DFT results

formula	case	theory	remark	result
aqueous-phase, H2PO4⁻-mediated Si–N hydrolysis of the SiN_x cluster model Si(NHSiH3)2(OH)-NHSiH3	with 3 extra explicit water molecules and 1 M etchant, via an associative route	LC-ωPBE-D3(BJ)/SMD//B3LYP-D4	this method missed its lab check; the change with temperature is unreliable; ωB97M-V's Si-N barriers are far below those from measured etch rates	log₁₀(k_TST/s⁻¹) per bond (80 °C, [etchant] = 1 M) 0.1; log₁₀(k_TST/s⁻¹) per bond (160 °C, [etchant] = 1 M) 0.6
the aqueous cleavage of the Si-N bond of SiF3-N(SiH3)2 (a cluster model of silicon nitride) by water (helped by NH3)	3 further explicit waters, etchant at 1 mol/L, associative path	ωB97M-V/C-PCM//B3LYP-D4	this method missed its lab check; the change with temperature is unreliable; ωB97M-V's Si-N barriers are far below those from measured etch rates	log₁₀(k_TST/s⁻¹) per bond (80 °C, [etchant] = 1 M) 4.5
wet-etch step in which NH3 in water breaks the Si-O bond of the SiO2 cluster model SiF3-OSi(OH)3	with 3 extra explicit water molecules and 1 M etchant, via an associative route	PBE0-D3(BJ)/SMD//B3LYP-D4	this method missed its lab check; the change with temperature is unreliable	log₁₀(k_TST/s⁻¹) per bond (80 °C, [etchant] = 1 M) 2.3
aqueous cleavage of the Si-O bond of Si(CH3)3-OSiH3 (a cluster model of a low-k organosilicate) by NH2OH (by its O)	with 3 extra explicit water molecules and 1 M etchant, via an associative route	r2SCAN-D4/SMD//B3LYP-D4	this method missed its lab check; the change with temperature is unreliable	log₁₀(k_TST/s⁻¹) per bond (80 °C, [etchant] = 1 M) -4.5
Si–O bond-breaking reaction of water with SiF3-OSi(OH)3 (a cluster mimicking SiO2) promoted by F⁻(aq)	with 3 extra explicit water molecules and 1 M etchant, via an associative route	ωB97M-V/C-PCM//B3LYP-D4	this method missed its lab check; the change with temperature is unreliable	log₁₀(k_TST/s⁻¹) per bond (80 °C, [etchant] = 1 M) 2.5
splitting of the Zn(OH)(H2O)2-OZn(OH)(H2O)2 cluster at its Zn-O linkage by OH⁻ in aqueous medium (model for IGZO, ITO and other In, Ga, Zn or Sn oxides)	hydrolytic pathway, 1 M etchant, 3 added explicit waters	ωB97M-V/C-PCM//B3LYP-D4	this method missed its lab check; the change with temperature is unreliable; the metal has fewer neighbors than in many solids, so may react far more easily than its film; the metal may hold too few waters; ωB97M-V's barriers on metals are below measured ones; forms with a further bridge, which can be much lower, were left out	log₁₀(k_TST/s⁻¹) per bond (80 °C, [etchant] = 1 M) 6.7
the aqueous cleavage of the Si-Br bond of Si(SiH3)3-Br (a cluster model of silicon after a halogen's etch) by water (helped by NH3)	3 further explicit waters, etchant at 1 mol/L, direct path with no adduct	LC-ωPBE-D3(BJ)/SMD//B3LYP-D4	this method missed its lab check; the change with temperature is unreliable; rough, as its top isn't a saddle	log₁₀(k_TST/s⁻¹) per bond (80 °C, [etchant] = 1 M) 6.8
reaction in water of the H2PO4⁻ anion with the silicon nitride model compound Si(OH)3-N(SiH3)2 to break the Si–N bond	with 3 extra explicit water molecules and 1 M etchant, via an associative route	ωB97M-V/C-PCM//B3LYP-D4	this method missed its lab check; the change with temperature is unreliable; ωB97M-V's Si-N barriers are far below those from measured etch rates	log₁₀(k_TST/s⁻¹) per bond (80 °C, [etchant] = 1 M) 1.7; log₁₀(k_TST/s⁻¹) per bond (160 °C, [etchant] = 1 M) 1.8
hydrolytic cleavage of the gallium–phosphorus bond of the GaP model compound Ga(OH)2(H2O)-PH2 by H3O⁺ in aqueous acid	no further explicit waters, etchant at 1 mol/L, hydrolysis	LC-ωPBE-D3(BJ)/SMD//B3LYP-D4	this method missed its lab check; the change with temperature is unreliable; the metal has fewer neighbors than in many solids, so may react far more easily than its film; the metal may hold too few waters; with so few waters the separated reactants lie too high, so the etchant seems too reactive; ωB97M-V's barriers on metals are below measured ones	log₁₀(k_TST/s⁻¹) per bond (80 °C, [etchant] = 1 M) 2.6; log₁₀(k_TST/s⁻¹) per bond (160 °C, [etchant] = 1 M) 4.5
water-induced Si–O bond scission in aqueous SiF3-OSiH3 (a molecular model of SiO2)	3 additional explicit water molecules, pure water, associative mechanism	DLPNO-CCSD(T)/CBS//B3LYP-D4 plus ωB97M-V/SMD solvation	this method missed its lab check; the change with temperature is unreliable	log₁₀(k_TST/s⁻¹) per bond (pure H₂O, 80 °C) 6.3; log₁₀(k_TST/s⁻¹) per bond (pure H₂O, 160 °C) 6.1
aqueous cleavage of the Ge-N bond of Ge(OH)3-NHGeH3 (a cluster model of germanium oxynitride) by OH⁻	with 3 extra explicit water molecules and 1 M etchant, via an associative route	r2SCAN-D4/SMD//B3LYP-D4	this method missed its lab check; the change with temperature is unreliable	log₁₀(k_TST/s⁻¹) per bond (80 °C, [etchant] = 1 M) 7.8
Si-C bond breaking by OH⁻ in the water-solvated SiF3-CH3 cluster model of a low-permittivity organosilicate	with 4 extra explicit water molecules and 1 M etchant, via an associative route	DLPNO-CCSD(T)/CBS//B3LYP-D4 plus ωB97M-V/SMD solvation	this method missed its lab check; the change with temperature is unreliable	log₁₀(k_TST/s⁻¹) per bond (80 °C, [etchant] = 1 M) -8.7